compound & symmetry & system & functional & remark & result \\
\hline
an extra In atom in organosilicate glass (SiCOH) with one methyl group to three Si & - & charge +1, Fermi level at mid-gap, mean over cells' lowest sites & PBEsol on r2SCAN geometries & not checked against measurements; the glass is a bond-switching model & E_sol (ref. bulk In) 0.98 eV; solution energy relative to a free In atom -1.74 eV \\
NiAl & Pm-3m, no. 221 & sulfur at an interstitial site, most stable site, S next to 4 Ni and 2 Al, S taken from S2 gas & r2SCAN & not checked against measurements & solution energy E_sol excluding zero-point energy 3.64 eV; ZPE-corrected solution energy 3.69 eV \\
antimony interstitial in amorphous Al2O3 & - & charge 0, mean over cells' lowest sites & r2SCAN+rVV10 on r2SCAN geometries & not checked against measurements; a learned potential made the glass & E_sol (ref. bulk Sb) 3.14 eV; solution energy relative to a free Sb atom 0.35 eV \\
WC & P-6m2 & Ru on W's site, rich limits set by the pure elements or spontaneous vacancies, ignoring other compounds & PBEsol on r2SCAN geometries & not checked against measurements & dissolution energy of Ru from bulk Ru (W-rich) 1.18 eV; dissolution energy of Ru from bulk Ru (C-rich) 0.69 eV \\
interstitial La atom in a-SiC:H with 42% H & - & charge +1, Fermi level at mid-gap, mean over cells' lowest sites & HSE06 on r2SCAN geometries & not checked against measurements; the glass is a bond-switching model & solution energy relative to a free La atom -3.42 eV \\
W & Im-3m, no. 229 & bromine at an interstitial site, most stable site, Br next to 5 W, host W displaced off the lattice sites, Br taken from HBr with release of H2 & RPBE on rescaled r2SCAN geometries & not checked against measurements; the small cell strains the interstitial, raising its energy & solution energy E_sol excluding zero-point energy 11.61 eV; solution energy including r2SCAN zero-point energy 11.65 eV \\
NbAl3 & I4/mmm & H trapped at a vacancy of Al, the lowest of the inequivalent Al sites, H next to 2 Nb and 2 Al, including the vacancy's formation, H taken from H2 gas, removed Al referred to the pure element & PBEsol on rescaled r2SCAN geometries & not checked against measurements; it has a very soft mode at the vacancy, so its vibrations are rough & solution energy including r2SCAN zero-point energy 1.79 eV \\
extra Cu atom in porous organosilicate glass (SiCOH) with two methyl groups to three Si & - & charge -1, Fermi level at mid-gap, mean over cells' lowest sites & PBEsol on r2SCAN geometries & not checked against measurements; the glass is a bond-switching model & E_sol (ref. bulk Cu) 4.11 eV; solution energy relative to a free Cu atom 0.03 eV \\
organosilica glass (SiCOH) with Si:CH3 = 3:1 (model composition Si30C10O55H30) & - & one NO molecule, at one cell's lowest site, centred 2.65 Å from the nearest atom of the undisturbed glass, closest contact O to H 2.68 Å & PBE0-D3(BJ) on r2SCAN+rVV10 geometries & not checked against measurements; the glass is a bond-switching model; the search can miss sites where the gas takes an electron or reacts & dissolution energy (referenced to the free gas, negative if favorable) -0.24 eV \\
rhodium interstitial in amorphous HfSiO4 & - & charge +1, Fermi level at mid-gap, mean over cells' lowest sites & DD-PBE0 on r2SCAN geometries & not checked against measurements; a learned potential made the glass & solution energy relative to a free Rh atom -2.90 eV \\
amorphous hydrogenated silicon nitride (SiN:H) with 20 atomic percent hydrogen (simulation cell Si44N62H26) & - & one NH3 molecule, at one cell's lowest site, centred 2.23 Å from the nearest atom of the undisturbed glass, closest contact N to H 2.13 Å & r2SCAN+rVV10 & not checked against measurements; the glass is a bond-switching model; for the intact gas, which may also react with the glass & dissolution energy (referenced to the free gas, negative if favorable) -0.82 eV; ΔZPE of dissolution 0.07 eV \\
gallium interstitial in amorphous Ta4N5 & - & relaxed from the largest voids, mean over sites & r2SCAN & not checked against measurements; a learned potential made the glass; the glass settled further at some sites & E_sol (ref. bulk Ga) 1.26 eV \\
compacted amorphous SiO2 & - & one Xe atom, at one cell's lowest site, centred 2.95 Å from the nearest atom of the undisturbed glass, closest contact Xe to O 3.15 Å & rev-vdW-DF2 on r2SCAN+rVV10 geometries & not checked against measurements; the glass is a bond-switching model & dissolution energy (referenced to the free gas, negative if favorable) 0.13 eV \\
HfN & Fm-3m, no. 225 & silicon at an interstitial site & PBEsol on r2SCAN geometries & not checked against measurements; it pushes an atom of N off its site & dissolution energy of Si, referenced to bulk Si 7.51 eV \\
CuAl2 & I4/mcm, no. 140 & substitutional cobalt on the copper site, rich limits set by the pure elements or spontaneous vacancies, ignoring other compounds & PBEsol on r2SCAN geometries & not checked against measurements & dissolution energy of Co from bulk Co (Cu-rich) -0.74 eV; dissolution energy of Co from bulk Co (Al-rich) -1.26 eV \\
amorphous Al3O3N & - & one He atom, at one cell's lowest site, centred 2.18 Å from the nearest atom of the undisturbed glass, closest contact He to Al 2.20 Å & rev-vdW-DF2 on r2SCAN+rVV10 geometries & not checked against measurements; a learned potential made the glass & dissolution energy (referenced to the free gas, negative if favorable) 0.41 eV \\
TiC & Fm-3m, no. 225 & substitutional nickel on the carbon site & optB86b-vdW on r2SCAN geometries & not checked against measurements & solution energy of Ni relative to bulk Ni and diamond 3.42 eV \\
porous organosilicate glass (SiCOH) with a CH3:Si ratio of 2:3 (Si27C18O45H54 model) & - & one triplet O2 molecule, at one cell's lowest site, centred 2.9 Å from the nearest atom of the undisturbed glass, closest contact O to H 2.65 Å & PBE0-D3(BJ) on r2SCAN+rVV10 geometries & not checked against measurements; the glass is a bond-switching model; the search can miss sites where the gas takes an electron or reacts & dissolution energy (referenced to the free gas, negative if favorable) -0.16 eV \\
an extra Ti atom in amorphous W4N & - & relaxed from the largest voids, mean over sites & r2SCAN & not checked against measurements; a learned potential made the glass; the glass settled further at some sites & E_sol (ref. bulk Ti) -0.28 eV \\
amorphous Si4O5N2 & - & one NO molecule, at one cell's lowest site, centred 2.89 Å from the nearest atom of the undisturbed glass, closest contact N to O 2.88 Å & r2SCAN on r2SCAN+rVV10 geometries & not checked against measurements; a learned potential made the glass; the search can miss sites where the gas takes an electron or reacts & dissolution energy (referenced to the free gas, negative if favorable) -0.12 eV \\
a-SiOCN containing 11 at.% H (Si40O40N18C10H14 cell) & - & one HCl molecule, at one cell's lowest site, centred 3.17 Å from the nearest atom of the undisturbed glass, closest contact H to N 1.87 Å & r2SCAN on r2SCAN+rVV10 geometries & not checked against measurements; the glass is a bond-switching model; for the intact gas, which may also react with the glass & dissolution energy (referenced to the free gas, negative if favorable) -0.33 eV \\
TiN & Fm-3m, no. 225 & substitutional copper on the titanium site, rich limits set by the pure elements or spontaneous vacancies, ignoring other compounds & PBEsol on r2SCAN geometries & not checked against measurements & dissolution energy of Cu from bulk Cu (Ti-rich) 3.80 eV; dissolution energy of Cu from bulk Cu (N-rich) 1.26 eV \\
Al2O3 (amorphous) & - & one Kr atom, at one cell's lowest site, centred 2.5 Å from the nearest atom of the undisturbed glass, closest contact Kr to O 2.72 Å & r2SCAN+rVV10 & not checked against measurements; a learned potential made the glass; bonds of the glass change & dissolution energy (referenced to the free gas, negative if favorable) 2.20 eV; ΔZPE of dissolution 0.03 eV \\
one K interstitial in FSG (SiOF) with 7% F & - & charge +1, Fermi level at mid-gap, mean over cells' lowest sites & HSE06 on r2SCAN geometries & not checked against measurements; the glass is a bond-switching model & solution energy relative to a free K atom -3.47 eV \\
TiAl & P4/mmm, no. 123 & one H atom captured by the Al monovacancy, H next to 4 Ti, including the vacancy's formation, H taken from H2 gas, removed Al referred to the pure element & r2SCAN+rVV10 on rescaled r2SCAN geometries & not checked against measurements; run without spin, though r2SCAN would give the crystal moments & solution energy E_sol excluding zero-point energy 2.29 eV; solution energy including r2SCAN zero-point energy 2.33 eV \\
sodium interstitial in amorphous Si3N4 & - & charge +1, Fermi level at mid-gap, mean over cells' lowest sites & DD-PBE0 on r2SCAN geometries & not checked against measurements; a learned potential made the glass; the guest binds to a flaw of the glass in some cells & solution energy relative to a free Na atom -2.00 eV \\
Al3Sc & Pm-3m, no. 221 & hydrogen at an interstitial site, most stable site, H next to 2 Al and 2 Sc, H taken from H2 gas & r2SCAN & not checked against measurements & solution energy E_sol excluding zero-point energy 0.71 eV; ZPE-corrected solution energy 0.75 eV \\
WSi2 & I4/mmm, no. 139 & substitutional lanthanum on the silicon site, rich limits set by the pure elements or spontaneous vacancies, ignoring other compounds & RPBE on r2SCAN geometries & not checked against measurements; may not be converged with the cell's size & dissolution energy of La from bulk La (W-rich) 5.03 eV; dissolution energy of La from bulk La (Si-rich) 5.48 eV \\
Ti2AlN & P63/mmc, no. 194 & substitutional copper on the nitrogen site & optB86b-vdW on r2SCAN geometries & not checked against measurements & dissolution energy of Cu with bulk Cu and N2 as reference states 7.47 eV \\
interstitial Na atom in organosilicate glass (SiCOH) with one methyl per three Si atoms & - & charge 0, mean over cells' lowest sites & DD-PBE0 on r2SCAN geometries & not checked against measurements; the glass is a bond-switching model & solution energy relative to a free Na atom 0.11 eV \\
rhenium interstitial in amorphous WN & - & relaxed from the largest voids, mean over sites & PBEsol on r2SCAN geometries & not checked against measurements; a learned potential made the glass; the glass settled further at some sites & E_sol (ref. bulk Re) 0.51 eV \\
Ni3Al & Pm-3m, no. 221 & one C atom captured by the Al monovacancy, C next to 6 Ni, including the vacancy's formation, C taken from diamond, removed Al referred to the pure element & PBEsol on rescaled r2SCAN geometries & not checked against measurements; run without spin, though r2SCAN would give the crystal moments & solution energy E_sol excluding zero-point energy 3.26 eV \\